First-principles data

Cu2GaSbSe4 [I-42m]; r2SCAN+rVV10; atomic volume 23.9 Å3/atom